Crystal & Symmetry & Theory & Remark & Result \\
\hline
Ir2 Se1 Sn1 Te2 (001) surface & P21 & r2SCAN & on (001), next to Ir & energy barrier for dissociating gaseous CH4 on the surface (r²SCAN) 0.31 eV; r²SCAN barrier height ΔE‡ for dissociating adsorbed CH4 0.40 eV; r2SCAN saddle-point energy for CH4 dissociation 0.31 eV \\
Co3 Ir2 Ni1 & Pm & r2SCAN & - & shear modulus 106 GPa; Young's modulus 278 GPa \\